DFT results

crystal  symmetry  system  theory  remark  result  experiment
Li2SnF6 (lithium hexafluorostannate)  P-31m, No. 162  -  PET-MAD-S 1.6 (machine-learned potential)  -  cell volume per atom 10.6 Å3/atom  -
CdHgS3SeZn2  Amm2, No. 38  -  PET-OMat-S (machine-learned potential)  without LO-TO splitting  maximum zone-center phonon frequency (no LO-TO splitting) 284 cm^-1  -
AgBa2Sr  P4/mmm, No. 123  -  PBEsol  -  Θ_D (elastic) 136.7 K  -
CsNaNb2O6  Pm, No. 6  -  PBEsol  doubtful: it relaxed to a cell whose proportions differ from the given one's by over 8%; without LO-TO splitting  maximum zone-center phonon frequency (no LO-TO splitting) 846 cm^-1  -
Ag2Sn3  P-3m1, No. 164  -  PBEsol  -  ΔH_f 0.04 eV atom⁻¹  -
AlCuHg2Se4  I-4, No. 82  -  GW (G₀W₀@r2SCAN)  -  theoretical bandgap 0.25 eV  -
B2CSe  I-42d, No. 122  lattice fixed to that of B2CS  GW (G₀W₀@HSE06)  -  theoretical bandgap 1.79 eV  -
CuGaSe2 (copper gallium diselenide)  I-42d, No. 122  lattice fixed to that of CuInSe2  HSE06  -  theoretical bandgap 0.98 eV  unstrained CuGaSe2 (chalcopyrite, I-42d): band gap 1.68 eV (300 K)
BaMnGa2Ge  P4/mmm  +1.2% biaxial strain in the (100) plane  HSE06  -  electronic density of states near the Fermi level (within about 0.2 eV) 0.305 states/eV per atom; strain energy 4.168 meV/atom; mean in-plane normal stress in the tension-positive convention 2.618 GPa  -
Cd3Ge2Si2Sr2Zn  C2, No. 5  -  PET-OMAD-S (machine-learned potential)  -  cell volume per atom 21.6 Å3/atom  -
Ta2ZrV2N5  P3m1  -  PET-OMAD-S (machine-learned potential)  -  isotropic shear modulus μ (Hill approximation) 197.0 GPa; isotropic Young's modulus in the Voigt–Reuss–Hill (VRH) scheme 482.9 GPa; single-crystal elastic constant C11 544.0 GPa; single-crystal elastic constant C12 145.7 GPa; single-crystal elastic constant C13 141.5 GPa; single-crystal elastic constant C33 708.8 GPa  -
Pt3Sc2Zr  Immm, No. 71  -  PBEsol  -  cell volume per atom 18.4 Å3/atom  -
Ga3NPSb  P3m1  -  PBEsol  doubtful  intrinsic resistivity at 300 K 95.5 μΩ-cm  -
NiAs-type magnesium selenide  -  biaxially strained by +1% in the (0001) plane  WC  -  theoretical minimum direct band gap 2.286 eV  unstrained MgSe (zinc blende, F-43m): band gap 4.05 eV (300 K)
Mg6S5Se  P-3m1  -  PBEsol  -  bulk modulus B_0 76 GPa  -
CaRh3SiGe  P-6m2  -  PBEsol+DMFT  -  theoretical bandgap 0.00 eV  -
Cu2ScZr  P4mm, No. 99  -  HSE06  -  bulk modulus B_0 96 GPa  -
BeCdSe2  Cm  at 1 GPa  GW (G₀W₀@HSE06)  -  theoretical bandgap 3.02 eV  -
Mg5S4Te  I-4m2, No. 119  (001) biaxial strain, ε_∥ = +2.25%, ε_⊥ = 0  HSE06  -  theoretical bandgap 2.51 eV  -
Cu2GaSe4Y  I-42m, No. 121  lattice fixed to that of Cu2InGaSe4  r²SCAN  -  theoretical bandgap 1.36 eV  -
Al3Rh2Ti  P4/mmm, No. 123  biaxially strained by -0.75% in the (001) plane  PBEsol  -  lowest optical-branch frequency at the BZ center (negative for an imaginary mode) 117.1 cm^-1  -
AlLa2O6Ru  R-3, No. 148  -  PBEsol  -  magnetic moment 0.10 Bohr magnetons per atom  -
Mg2P4SiSn  I-4, No. 82  -  rVV10  -  single-crystal elastic constant C13 51.47 GPa; single-crystal elastic constant C33 81.26 GPa; single-crystal elastic constant C44 43.20 GPa; Poisson's ratio (Voigt–Reuss–Hill average) 0.291; aggregate compressional wave velocity V_P 6.069 km/s; transverse sound velocity v_t of the polycrystalline aggregate 3.294 km/s  -
BeZn2Te3  Imm2  -  HSE06  -  ΔH_f -0.57 eV atom⁻¹  -